compound, space group, system, theory, volume [Å³/atom]
NbTi3Hf2N6, C2/m, -1% biaxial strain in the (001) plane, DFT (PBEsol), 10.1